DFT results

r2SCAN gives neutral antisite Ge on the Sn sublattice in trigonal SnSi2Ge3 (P3m1) (calculated in a cell of 24 atoms) a mean outward relaxation of the nearest neighbours around the defect of -0.118 angstrom and a largest displacement of a host atom of 0.142 angstrom. RPBE gives NaCl-type lutetium(III) nitride(001) surface (slab thickness = 11.9 Å) an E_vac − E_CBM of 2.73 eV.